First-principles data

At the PBEsol+D3(BJ) level, the CdO2Zn (11-20) surface (P3m1) (3.4 Å film) shows a conduction band minimum below the vacuum level of 4.45 eV. At the vdW-DF2 level, Li2TaNbO6 (R3) shows a Hill shear modulus of 35.59 GPa, a polycrystalline Young's modulus (Hill) of 93.14 GPa, an enthalpy of mixing ΔH_mix from the R-3 end members LiNbO3 and LiTaO3 of 0.711 meV/atom, a polycrystalline Poisson's ratio ν (Hill average) of 0.308, a polycrystalline longitudinal elastic wave velocity vl of 4.915 km/s and a transverse wave speed cT in a polycrystalline solid of 2.587 km/s. At the PBEsol+D3(BJ) level, As6GaIn5 (Pm) (remark: doubtful: it includes the strain energy of another functional's geometry) shows a formation energy per atom of -0.15 eV/atom. According to vdW-DF-cx, NbSe4W (P-6m2) has a density of electronic states g(E) within roughly 0.4 eV on either side of the Fermi level of 0.405 states/eV per atom. At the SevenNet-0 (machine-learned potential) level, GeO4Si (P63mc) shows an atomic volume of 19.1 Å3/atom. At the SevenNet-l3i5 (machine-learned potential) level, C2MgO6Sr (Pmc21) shows a Debye temperature from elastic constants of 392.4 K. According to DFT-PBE, the GaN3Sc2 (010) surface (Immm) (9.0 Å film) has an ionisation energy of 4.05 eV. At the HSE06@PBE level, the hafnium orthosilicate (010) surface (Cmmm) (9.8 Å film) shows a theoretical bandgap energy of 2.99 eV. Measurements on bulk HfSiO4 (amorphous) find a band gap of 6.0 eV. According to optB88-vdW, the AlCTaTi (11-20) surface (R3m) (4.6 Å film) has a theoretical bandgap energy of 0.00 eV. At the DFT-PBEsol level, AlGaInN3 (Cm) shows a mh* (harmonic average over directions) of 0.437 mₑ, a Hill shear modulus of 85.82 GPa and a polycrystalline Young's modulus (Hill) of 220.6 GPa. According to DFT-HSE06, the PbSnTe2 (110) surface (P4/mmm) (9.6 Å film) has a theoretical bandgap energy of 0.74 eV. According to DFT (LDA), Al3As5Ga2 (R3m) has an electron band mass of 0.05 mₑ. At the AM05 level, Ag on the Ir site (site 2 of 2) in Ir3V (I4/mmm) (1 in 24) shows a density of electronic states g(E) within roughly 0.4 eV on either side of the Fermi level of 0.789 states/eV per atom. According to PET-OMAD-S (machine-learned potential), a neutral Ta monovacancy in ReTa (Cmmm) (32-atom cell, Re-rich) has an energy of formation of 2.85 eV. At the DFT-PBEsol level, the GeSi3Sn2 (100) surface (Imm2) (6.1 Å film, hydrogen-capped) shows a conduction band minimum below the vacuum level of 3.59 eV. According to DFT-PBEsol, the AlAsIn2Sb2 (11-20) surface (P3m1) (4.4 Å film) has an ionisation energy of 5.03 eV. According to DFT-PBE, the (100) surface of Cs2ZrPAs (Immm) (10.4 Å film) has a nearest-neighbor distance averaged over all atoms of 2.923 Å, a film thickness measured between the outermost atomic centers of 9.127 Å and a closest atom–atom distance of 2.402 Å. According to BLYP, Ta on the Nb site in rock-salt niobium monocarbide (1 in 16) (remark: doubtful: it includes the strain energy of another functional's geometry) has a substitution energy E_sub of -0.10 eV. At the DFT-PBE level, a nanosheet of Ga4In4S3Se5 shows an electron band mass of 0.20 mₑ. According to DFT-r2SCAN, SSeSn (Imma) has an atomic volume of 25.4 Å3/atom. According to r2SCAN+rVV10, a sheet of 1T-HfSe2 (P-3m1) (1 layer) has an ionisation energy of 5.91 eV. At the PET-MAD-S 1.6 (machine-learned potential) level, MgAl4 (R-3m) shows a formation energy per atom of 0.03 eV/atom. According to DFT-PBE, a neutral Ti monovacancy (site 2 of 4) in N4Ti7Zr (Amm2) (24-atom cell) has a density of electronic states g(E) within roughly 0.4 eV on either side of the Fermi level of 0.644 states/eV per atom. According to DFT-HSE06, P on the C site in T2-Al2C2Mg (8.33% P) has a theoretical width of the largest electronic gap close to EF of 2.157 eV, a theoretical ε(lowest unoccupied) − ε(highest occupied) of 0.000 eV, a net μ_spin per cell of 0.999 μ_B and a max. atomic spin moment ms of 0.016 μ_B. At the DFT-PBE level, corundum-type indium(III) sulfide shows a C44 of 17.59 GPa, a polycrystalline Poisson's ratio ν (Hill average) of 0.355, a polycrystalline longitudinal elastic wave velocity vl of 4.630 km/s, a transverse wave speed cT in a polycrystalline solid of 2.193 km/s and a Debye temperature from elastic constants of 258.6 K. At the DFT-r2SCAN level, a neutral O vacancy in a sheet of Tl2O (36-atom cell) shows a thickness excluding van der Waals radii of 3.082 Å, an average nearest-neighbor outward relaxation at the defect site of -0.015 Å and a maximum atomic displacement in the host lattice of 0.051 Å. According to DFT (LDA), a neutral Al vacancy in AlIr (R-3m) (32-atom cell, Al-rich) has an energy of formation of 2.23 eV. According to LAK, cubic boron arsenide (F-43m) (remark: doubtful: it includes the strain energy of another functional's geometry) has a formation energy per atom of -0.09 eV/atom. According to DFT-PBEsol, the vacancy-ordered double perovskite cesium tin(IV) bromide (111) surface (6.2 Å film) has a surface energy per unit area of 0.06 J/m^2. According to DFT-PBEsol, Ag4AuSr (P-6m2) has an atomic volume of 21.0 Å3/atom. At the DFT (LDA) level, the Ge2Sn (001) surface (C2/m) (5.4 Å film, hydrogen-capped) shows an ionisation energy of 4.74 eV. At the AM05 level, the FNSrZn (100) surface (P4/nmm) (3.7 Å film) shows an ionisation energy of 2.99 eV.